[r²SCAN] Ru_Sc substitutional defect in the Σ11(113)[1-10] STGB of AuCu3-type Al3Sc, one solute per 1.11 nm² of boundary area (remark: not checked against measurements): Rice-Wang change in the work of separation per solute atom (negative if embrittling) (solute at its most stable site on either fracture surface) = 0.04 eV, change in the work of separation per area (solute at its most stable site on either fracture surface) = 0.01 J/m², free-surface segregation energy from a substitutional site in bulk Al3Sc (negative if bound) (solute at its most stable site on either fracture surface) = -1.13 eV
[r²SCAN] molybdenum substituted for copper at the (112)[1-10] symmetrical tilt grain boundary in theta-CuAl2, one solute per 0.83 nm² of boundary area (remark: not checked against measurements; the fracture surfaces are metastable): Rice-Wang change in the work of separation per solute atom (negative if embrittling) (solute at its most stable site on either fracture surface) = 0.15 eV, change in the work of separation per area (solute at its most stable site on either fracture surface) = 0.03 J/m², free-surface segregation energy from a substitutional site in bulk CuAl2 (negative if bound) (solute at its most stable site on either fracture surface) = -1.02 eV
[PBEsol] B in an interstitial site at the Ru(0001)/B20 CoSi(001) coincidence interface, area per solute 0.96 nm², surface cell ratio 5:15, relative rotation 11.6°, residual Ru strain 2.5% / -1.4% (remark: the same calculation in r2SCAN missed its lab check; an idealized interface, with no sites tried inside the Ru; the interface was relaxed in a higher electronic state; the conductor would break within itself first): Rice-Wang change in the work of separation per solute atom (negative if embrittling) (solute on the Ru fracture surface) = 0.03 eV
[RPBE] Co segregant at the N-terminated Mo(110)/WC-type TaN(0001) coincidence interface, interfacial solute density of one atom per 1.05 nm², 15:14 surface cells in coincidence at 0.4°, TaN side strained by 1.4% and -0.7% (remark: the same calculation in r2SCAN missed its lab check; an idealized interface, with no sites tried inside the TaN; the fracture surfaces are metastable): Rice-Wang change in the work of separation per solute atom (negative if embrittling) (solute on the TaN fracture surface) = -0.25 eV
[r²SCAN] ruthenium substituted for tungsten at the (114)[1-10] symmetrical tilt grain boundary in C11b-structured WSi2, one solute per 0.82 nm² of boundary area (remark: not checked against measurements): Rice-Wang change in the work of separation per solute atom (negative if embrittling) (solute at its most stable site on either fracture surface) = -0.19 eV, change in the work of separation per area (solute at its most stable site on either fracture surface) = -0.04 J/m², free-surface segregation energy from a substitutional site in bulk WSi2 (negative if bound) (solute at its most stable site on either fracture surface) = -1.55 eV
[RPBE] As substituting for Si at the metastable form of the coincidence interface of Si-terminated NiSi2(111) with O-terminated α-quartz SiO2(0001), interfacial solute density of one atom per 0.88 nm², 7:4 surface cells in coincidence at 19.1°, SiO2 side strained by 2.4% and 2.4% (remark: the same calculation in r2SCAN missed its lab check; an idealized interface, with no sites tried inside the SiO2; the partner has distorted; the clean interface may be only metastable; the fracture surfaces are metastable; the conductor would break within itself first; the bare oxygen-rich face may have a lower form): Rice-Wang change in the work of separation per solute atom (negative if embrittling) (solute on the NiSi2 fracture surface) = -0.60 eV
[PBEsol] Mn-segregated Mo(110)/Ti(0001) coincidence interface, area per solute 1.05 nm², surface cell ratio 15:14, relative rotation 0.4°, residual Ti strain 1.4% / -0.6% (remark: the same calculation in r2SCAN missed its lab check; an idealized interface, with no sites tried inside the Ti; the partner has distorted): Rice-Wang change in the work of separation per solute atom (negative if embrittling) (solute on the Ti fracture surface) = 2.34 eV
[PBEsol] Co substitution for Ni at the Σ11 (113)[1-10] symmetric tilt GB in fluorite NiSi2, one solute per 0.72 nm² of boundary area (remark: not checked against measurements; the cut leaves faces that lie above the crystal's plain ones): Rice-Wang change in the work of separation per solute atom (negative if embrittling) (solute at its most stable site on either fracture surface) = 0.08 eV
[RPBE] Na segregated to the coincidence interface between Mo(001) and TiN(001), interfacial solute density of one atom per 0.79 nm², 8:9 surface cells in coincidence at 45°, TiN side strained by -0.7% and -0.7% (remark: the same calculation in r2SCAN missed its lab check; an idealized interface, with no sites tried inside the TiN): Rice-Wang change in the work of separation per solute atom (negative if embrittling) (solute on the Mo fracture surface) = -2.26 eV
[PBEsol] S substituting for Al at the coincidence interface of RuAl(110) with O-terminated α-quartz SiO2(0001), one solute atom per 1.26 nm², matched at 10:6 surface cells, rotated by 0°, SiO2 strained by 1.1% and -1% (remark: the same calculation in r2SCAN missed its lab check; an idealized interface, with no sites tried inside the SiO2; the partner has distorted; the interface was relaxed in a higher electronic state; the conductor would break within itself first; the fracture surfaces are metastable; the bare oxygen-rich face may have a lower form): Rice-Wang change in the work of separation per solute atom (negative if embrittling) (solute on the RuAl fracture surface) = -1.05 eV
[RPBE] Sn at the coincidence interface of Mo(110) with β-Si3N4(0001), one solute atom per 1.05 nm², matched at 15:2 surface cells, rotated by 19.5°, Si3N4 strained by 3.6% and 1.5% (remark: the same calculation in r2SCAN missed its lab check; an idealized interface, with no sites tried inside the Si3N4; the fracture surfaces are metastable; the parted face has a broken bond, near which the guest sits; includes a transfer of charge that parted faces wouldn't have): Rice-Wang change in the work of separation per solute atom (negative if embrittling) (solute on the Si3N4 fracture surface) = -1.46 eV
[RPBE] Ga at the coincidence interface of Mo(110) with bcc Ta(110), one solute atom per 0.63 nm², matched at 9:8 surface cells, rotated by 19.5°, Ta strained by 1.1% and 1.1% (remark: the same calculation in r2SCAN missed its lab check; an idealized interface, with no sites tried inside the Ta; an atom of the conductor has entered the other material): Rice-Wang change in the work of separation per solute atom (negative if embrittling) (solute on the Ta fracture surface) = -1.08 eV